Compound	Symmetry	Method	Remark	Result
LaPd6Pb	P4/mmm, #123	WC	doubtful: it includes the strain energy of another functional's geometry	heat of formation -0.52 eV atom⁻¹
Nb4Mo2Si3Ge	Cm	PET-OMat-S (machine-learned potential)	-	vt (polycrystal) 3.703 km s⁻¹; Debye temperature derived from elastic moduli 489.1 K
Mg2Zn6SeSTe6	Cm	DFT (r2SCAN)	-	mean atomic volume 27.6 Å³/atom
MoPtCo6	P4/mmm, #123	PET-OMat-S (machine-learned potential)	-	modulus of rigidity (Hill average) 108.0 GPa; VRH-averaged elastic modulus E 265.6 GPa; c11 250.9 GPa; c12 126.9 GPa; c13 120.6 GPa; c33 239.8 GPa
Mg4Pb	P-3m1	DFT (r2SCAN)	-	compression modulus 42 GPa
PbHfSe3	Pm-3m, #221	hybrid DFT (HSE06)	-	calculated Eg 0.66 eV
AlBNAs	P3m1, #156	r²SCAN+rVV10	-	D(E) averaged from about 0.4 eV below to about 0.4 eV above EF 0.165 states/eV per atom
HfV3Mo2Ge4	Amm2, #38	DFT (r2SCAN)	-	mean atomic volume 15.2 Å³/atom